{"compound": "HfTa2NbC4", "space_group": "Pmm2, No. 25", "method": "PBEsol", "formation energy [eV per atom]": -0.77}
{"compound": "Ca2Pd2CoNiP4", "space_group": "C222", "method": "r²SCAN", "volume [Å³ per atom]": 15.4}
{"compound": "Zr2SnS2Se4", "space_group": "P3m1", "system": "-2.4% uniaxial strain along [11-20]", "method": "HSE06+D3(BJ)", "computed band gap [eV]": 0.49}
{"compound": "H2HgF4", "space_group": "C2/m, No. 12", "method": "HSE06+D3", "lattice constant a [Å]": 9.838, "lattice constant c [Å]": 3.798, "density [g/cm³]": 5.561, "mean distance to the nearest neighbour [Å]": 1.259, "β of the conventional cell [°]": 96.10}
{"compound": "Tl2SbBi", "space_group": "I-42d, No. 122", "method": "PBEsol", "remark": "doubtful; metallic, and in good metals electrons carry most of the heat; the lattice part leaves out scattering by electrons, so may be too high", "mean lattice thermal conductivity at 300 K [W/(m K)]": 0.437, "lattice thermal conductivity across the c axis at 300 K [W/(m K)]": 0.438, "lattice thermal conductivity along the c axis at 300 K [W/(m K)]": 0.436, "mean lattice thermal conductivity at 300 K with a single isotope of each element [W/(m K)]": 0.437}
{"compound": "InAl2As2Sb", "space_group": "P3m1, No. 156", "method": "PBEsol", "lowest optical phonon at the zone centre (negative if imaginary) [cm⁻¹]": 40.54}
{"compound": "LiMg", "space_group": "P-6m2, No. 187", "method": "AM05", "remark": "doubtful", "mean Fermi velocity [10⁵ m/s]": 8.266}
{"compound": "HfZr3Ag2", "space_group": "P4mm, No. 99", "method": "PBEsol", "density of states within about 0.2 eV of the Fermi level [states/eV per atom]": 0.617}
{"compound": "Ti3C2Sn MAX phase", "method": "r²SCAN", "resistivity at 300 K [μΩ cm]": 15.6}
{"compound": "ZnPt2Si2", "space_group": "C2/m, No. 12", "method": "SOGGA11", "computed band gap [eV]": 0.00}
{"compound": "hcp Fe", "space_group": "P63/mmc", "system": "+0.75% shear strain between [0001] and [1-100]", "method": "MEAM (force field)", "energy relative to the unstrained cell [meV/atom]": 0.092, "shear stress [GPa]": 0.332}
{"compound": "PtNiCuAl3", "space_group": "P4mm, No. 99", "method": "HSE06", "remark": "without LO-TO splitting", "highest zone-center phonon frequency [cm⁻¹]": 373}
{"compound": "CuC2N2O2", "space_group": "P-1", "method": "r2SCAN+D4", "remark": "not the ground state", "computed band gap [eV]": 0.75}
{"compound": "Ca3Tl3SeS2Cl3", "space_group": "Cm", "system": "+2% uniaxial strain along [100]", "method": "HSE06", "computed band gap [eV]": 3.23}
{"compound": "Y4Hf3ZrP4", "space_group": "C2/m, No. 12", "method": "PBEsol", "lowest optical phonon at the zone centre (negative if imaginary) [cm⁻¹]": 34.07}
{"compound": "Hf2ZrVN4", "space_group": "P3m1, No. 156", "method": "r2SCAN+SOC", "formation energy [eV per atom]": -1.59}
{"compound": "HfNi2Si2", "space_group": "I4/mmm, No. 139", "system": "+2% uniaxial strain along [001]", "method": "r²SCAN", "resistivity times mean free path, ρλ (along c) [10⁻¹⁶ Ω m²]": 7.110, "energy relative to the unstrained cell [meV/atom]": 2.817, "uniaxial stress, positive in tension [GPa]": 3.477}
{"compound": "AgRb2GaF6", "space_group": "P-3m1, No. 164", "method": "PBEsol", "shear modulus (Hill average) [GPa]": 8.80, "Young's modulus (Hill average) [GPa]": 22.49, "elastic constant C11 [GPa]": 29.80, "elastic constant C12 [GPa]": 9.56, "elastic constant C13 [GPa]": 2.78}
{"compound": "CdHgZn2S4", "space_group": "I-4, No. 82", "method": "LDA", "hole mass (harmonic mean over directions) [m_e]": 0.266}
{"compound": "Cd4SSe3", "space_group": "I-42m, No. 121", "method": "PBEsol", "remark": "without LO-TO splitting", "highest zone-center phonon frequency [cm⁻¹]": 263}
{"compound": "CsK2TlCl4", "space_group": "P2/m, No. 10", "method": "MACE-MPA-0 (machine-learned potential)", "remark": "without LO-TO splitting", "highest zone-center phonon frequency [cm⁻¹]": 146}
{"compound": "InAl3As4", "space_group": "P3m1, No. 156", "method": "SevenNet-l3i5 (machine-learned potential)", "remark": "without LO-TO splitting", "highest zone-center phonon frequency [cm⁻¹]": 333}
{"compound": "YWN3", "space_group": "Pm", "system": "+2.4% biaxial strain in the (001) plane", "method": "r²SCAN", "volume [Å³ per atom]": 15.7}
{"compound": "ZrCu2Ga2", "space_group": "I4/mmm, No. 139", "method": "HSE06", "formation energy [eV per atom]": -0.35}
{"compound": "anatase (titanium(IV) oxide)", "system": "+1.5% uniaxial strain along [100]", "method": "r²SCAN", "lowest optical phonon at the zone centre (negative if imaginary) [cm⁻¹]": 111.9, "mean electronic relative permittivity": 6.022, "long-wavelength refractive index (mean over directions)": 2.454, "experimental value": "unstrained TiO2 (anatase, I41/amd): electronic permittivity 6.25 (single crystal, from square of refractive index), refractive index 2.55 (visible)"}
{"compound": "Cr4Ru", "space_group": "I4/m", "system": "+2% biaxial strain in the (001) plane", "method": "r²SCAN", "volume [Å³ per atom]": 12.1}
{"compound": "GaAlP2", "space_group": "P-4m2, No. 115", "system": "+4.5% shear strain between [100] and [001]", "method": "MACE-MPA-0 (machine-learned potential)", "energy relative to the unstrained cell [meV/atom]": 7.431, "shear stress [GPa]": 2.530}
{"compound": "AgAl3As2Te2", "space_group": "P-4m2, No. 115", "system": "-1.6% biaxial strain in the (100) plane", "method": "PBEsol", "remark": "doubtful", "static dielectric constant": 11.3}
{"compound": "anatase hafnium(IV) oxide", "space_group": "I41/amd, No. 141", "system": "at 3 GPa", "method": "r2SCAN0", "computed band gap [eV]": 7.32, "experimental value": "HfO2 (phase not stated) at ambient pressure: band gap 5.68 eV"}
{"compound": "Mg5Y", "space_group": "P4/mmm, No. 123", "method": "PBEsol", "resistivity times mean free path, ρλ (along c) [10⁻¹⁶ Ω m²]": 19.03}
{"compound": "NiCu2", "space_group": "I4/mmm, No. 139", "method": "PBEsol", "lowest optical phonon at the zone centre (negative if imaginary) [cm⁻¹]": 166.4}
{"compound": "BaMnP", "space_group": "P4/nmm", "method": "LDA", "density of states within about 0.2 eV of the Fermi level [states/eV per atom]": 0.837, "spin polarisation near the Fermi level [%]": -29.37, "largest spin moment on one atom [μB]": 1.392}